Computed values

At the PET-MAD-S 1.6 (machine-learned potential) level, monoclinic intermetallic BaSr3Au4Sn2 in C2 shows a volume of 28.2 Å³ per atom.

According to r2SCAN+D3(BJ), Rb substituting for K in B1 KH (1 in 16) (remark: doubtful: it includes the strain energy of another functional's geometry) has a substitution energy of 0.11 eV.

At the DFT (PBEsol) level, Li substituting for Zn in La2Rh4ZnGa3 in P-4m2 (1 in 4) shows a density of states within about 0.4 eV of the Fermi level of 0.485 states/eV per atom.

According to WC, a neutral ruthenium-site vacancy (V_Ru) in tetragonal RuCs2Cl5Br in I4mm (36 atoms per supercell) has a density of states within about 0.4 eV of the Fermi level of 0.427 states/eV per atom, a spin polarisation near the Fermi level of -78.18 %, a net spin moment of the cell of 5.974 μB and a largest spin moment on one atom of 1.390 μB.

According to B1WC, a barium atom occupying a rubidium lattice site (Ba_Rb) (9-fold site) in triclinic rubidium bromide RbBr4 in P1 (1 in every 6 substituted) has a theoretical gap between filled and empty levels of 1.147 eV, a net spin moment of the cell of 1 μB and a largest spin moment on one atom of 0.240 μB.

At the HSE06 hybrid DFT level, a neutral Cl vacancy (site 2 of 2) in TcCl3 in C2/m (32-atom cell, Cl-rich) (remark: doubtful: it includes the strain energy of another functional's geometry) shows a formation energy of 2.78 eV.

According to DFT (PBEsol), rhombohedral molybdenum oxide Mo2O3(10-11) in R-3c (9.7 Å thick) has a work function of 3.97 eV.

At the SevenNet-l3i5 (machine-learned potential) level, cubic magnesium ruthenium rhodium silicide MgRuRhSi(110) in F-43m (10.5 Å thick) shows a surface energy of 1.55 J/m².